Within r2SCAN+rVV10, Cu₂TiO₃(SeO₃) (P1̄, no. 2) is found to have a theoretical density of 4.91 g/cm³, a decomposition energy ΔEd (compound minus competing phases) of 98 meV atom⁻¹ and an atomization energy per atom of 4.79 eV atom⁻¹.
Sn₂VO₅ (Pc, no. 7) was studied in r2SCAN+U+rVV10, where its theoretical density equals 6.23 g/cm³ and its decomposition energy ΔEd (compound minus competing phases) equals 16 meV atom⁻¹.
Fe₂RhPdAl₄ (R3̄m, no. 166) was studied in r2SCAN+rVV10, where its theoretical density equals 6.99 g/cm³, its decomposition energy ΔEd (compound minus competing phases) equals 53 meV atom⁻¹, its atomization energy per atom equals 4.97 eV atom⁻¹ and its total DOS at the Fermi energy equals 0.32 per eV per atom.
Within r2SCAN+rVV10, MgZr₂SnO₆ (R3, no. 146) is found to have a theoretical density of 5.50 g/cm³, a decomposition energy ΔEd (compound minus competing phases) of 199 meV atom⁻¹ and an atomization energy per atom of 6.41 eV atom⁻¹.
BiPtS₃ (P1̄, no. 2) was studied in r2SCAN+rVV10, where its theoretical density equals 7.79 g/cm³, its decomposition energy ΔEd (compound minus competing phases) equals 128 meV atom⁻¹ and its atomization energy per atom equals 3.92 eV atom⁻¹.
Within r2SCAN+rVV10, LaGeSe₃ (P2₁/c, no. 14) (no spin) is found to have a theoretical density of 5.61 g/cm³ and an atomization energy per atom of 4.62 eV atom⁻¹.
CsCoO2 (I-42d) was studied in r2SCAN+U, where its theoretical density equals 5.20 g/cm³.
Within r2SCAN+U+rVV10, MnSeO₄ (manganese selenate) (Cmcm, no. 63) is found to have a theoretical density of 4.24 g/cm³. In the lab, it shows a density of 4.175 g/cm³ (α, NiSO4 type, X-ray density).
ScMoSbO6 (Pna21) was studied in r2SCAN+rVV10, where its theoretical density equals 5.21 g/cm³, its decomposition energy ΔEd (compound minus competing phases) equals 70 meV atom⁻¹ and its atomization energy per atom equals 5.74 eV atom⁻¹.
Within DFT (r2SCAN), Bi2MgO6 (P42/mnm) is found to have a theoretical density of 7.81 g/cm³, a decomposition energy ΔEd (compound minus competing phases) of 14 meV atom⁻¹ and an atomization energy per atom of 3.98 eV atom⁻¹.
Hf₃Zn₂ (I4/mmm, no. 139) was studied in DFT (r2SCAN), where its theoretical density equals 11.78 g/cm³, its decomposition energy ΔEd (compound minus competing phases) equals 1 meV atom⁻¹, its atomization energy per atom equals 4.62 eV atom⁻¹ and its total DOS at the Fermi energy equals 0.49 per eV per atom.
Within DFT (r2SCAN), CuZn2O3 (Cc) is found to have a theoretical density of 5.87 g/cm³, a decomposition energy ΔEd (compound minus competing phases) of 130 meV atom⁻¹, an atomization energy per atom of 3.78 eV atom⁻¹ and a total DOS at the Fermi energy of 0.03 per eV per atom.
Within DFT (r2SCAN), theta-alumina (C2/m, no. 12) is found to have a theoretical density of 3.62 g/cm³ and an atomization energy per atom of 6.43 eV atom⁻¹. When Al2O3 (C2/m) is measured, the density is 3.56 g/cm³ (θ, 293 K). When Al2O3 (phase not stated) is measured, the cohesive energy is 3076 kJ/mol (298.15 K, enthalpy of atomisation at 298 K).
Within DFT (r2SCAN), BaZnTi₂N₄ (P2₁3, no. 198) is found to have a theoretical density of 5.02 g/cm³, a decomposition energy ΔEd (compound minus competing phases) of 27 meV atom⁻¹ and an atomization energy per atom of 5.27 eV atom⁻¹.
Within DFT (r2SCAN), V2ZnSn2 (C2/m) is found to have a theoretical density of 6.55 g/cm³, a decomposition energy ΔEd (compound minus competing phases) of 220 meV atom⁻¹, an atomization energy per atom of 3.36 eV atom⁻¹ and a total DOS at the Fermi energy of 0.63 per eV per atom.
CoGeNS2 (Pmn21) was studied in r2SCAN+rVV10, where its theoretical density equals 4.70 g/cm³, its decomposition energy ΔEd (compound minus competing phases) equals 111 meV atom⁻¹ and its atomization energy per atom equals 4.30 eV atom⁻¹.
Within DFT (r2SCAN), Y3O3TeCl (R3m) is found to have a theoretical density of 5.11 g/cm³, a decomposition energy ΔEd (compound minus competing phases) of 57 meV atom⁻¹ and an atomization energy per atom of 6.32 eV atom⁻¹.
Within DFT (r2SCAN), Ga₅Ge₃ (P4̄3m, no. 215) is found to have a theoretical density of 4.91 g/cm³, a decomposition energy ΔEd (compound minus competing phases) of 176 meV atom⁻¹, an atomization energy per atom of 3.05 eV atom⁻¹ and a total DOS at the Fermi energy of 0.33 per eV per atom.
Ni3Mo8N12 (P312) was studied in DFT (r2SCAN), where its theoretical density equals 8.01 g/cm³, its decomposition energy ΔEd (compound minus competing phases) equals 58 meV atom⁻¹, its atomization energy per atom equals 5.46 eV atom⁻¹ and its total DOS at the Fermi energy equals 0.33 per eV per atom.
IrSiTe (P2/m, no. 10) (no spin) was studied in r2SCAN+rVV10, where its theoretical density equals 9.55 g/cm³, its atomization energy per atom equals 5.42 eV atom⁻¹ and its total DOS at the Fermi energy equals 0.342 per eV per atom.
Co₂CuGe₃ (P2₁2₁2₁, no. 19) was studied in DFT (r2SCAN), where its theoretical density equals 8.21 g/cm³, its decomposition energy ΔEd (compound minus competing phases) equals 61 meV atom⁻¹, its atomization energy per atom equals 4.17 eV atom⁻¹ and its total DOS at the Fermi energy equals 0.24 per eV per atom.
Ag5Au3Si2 (Cmcm) was studied in DFT (r2SCAN), where its theoretical density equals 10.82 g/cm³, its decomposition energy ΔEd (compound minus competing phases) equals 29 meV atom⁻¹, its atomization energy per atom equals 3.42 eV atom⁻¹ and its total DOS at the Fermi energy equals 0.24 per eV per atom.
Within DFT (r2SCAN), Ba₅Pb₂Te₄ (R3̄m, no. 166) is found to have a theoretical density of 5.75 g/cm³, a decomposition energy ΔEd (compound minus competing phases) of 5 meV atom⁻¹, an atomization energy per atom of 3.97 eV atom⁻¹ and a total DOS at the Fermi energy of 0.04 per eV per atom.
Within DFT (r2SCAN), Pd5Te (C2/m) is found to have a theoretical density of 11.25 g/cm³, a decomposition energy ΔEd (compound minus competing phases) of -16 meV atom⁻¹, an atomization energy per atom of 4.00 eV atom⁻¹ and a total DOS at the Fermi energy of 0.52 per eV per atom.